DFT results

* Pb8SSe7 in Amm2: RPBE (remark: doubtful: the gap is so narrow that the bands may be inverted) average electron effective mass 0.14 m0
* Mo4SSe7 in P3m1, biaxially strained by -0.5% in the (0001) plane: DFT-LDA average electron effective mass 0.56 m0
* silver orthovanadate in P-1, biaxially strained by +1% in the (001) plane: GGA-PBEsol (remark: doubtful: it relaxed to a cell whose proportions differ from the given one's by over 8%) average electron effective mass 1.25 m0
* WMo3Se8 in Pmm2, biaxially strained by +0.75% in the (010) plane: optB88-vdW (remark: doubtful) average electron effective mass 0.90 m0
* SnGe3Se4 in Cc: rev-vdW-DF2 average electron effective mass 0.22 m0
* rock-salt potassium iodide, at 3 GPa: r2SCAN+D3(BJ) average electron effective mass 0.47 m0; vs measured: KI (Fm-3m) at ambient pressure: electron mass = 0.536 m_e (polaron mass, cyclotron resonance)
* MoWS2Se2 in P-6m2: vdW-DF average electron effective mass 0.67 m0
* 2H-gallium phosphide, uniaxial [1-100] strain of +0.5%: GGA-PBEsol average electron effective mass 0.18 m0; vs measured: unstrained GaP (F-43m): electron mass = 0.35 m_e (298 K)